Calculated properties

Within HSE06, Ba2Cu3AgO4 (space group C2/m) (at 1.5 GPa) is found to have a calculated lowest direct bandgap of 2.885 eV.
Zn2BiSbO6 (space group R-3, no. 148) was studied in r2SCAN+rVV10, where its calculated lowest direct bandgap equals 2.952 eV.
Within DD-PBE0, MgHgZnCdTe4 (space group Cm, no. 8) (ε_biax = -3% in the (010) plane, all other strains zero) is found to have a calculated lowest direct bandgap of 1.457 eV.
magnesium hexafluorogermanate (MgGeF6) (space group Fm-3m, no. 225) was studied in HSE06, where its calculated lowest direct bandgap equals 8.352 eV.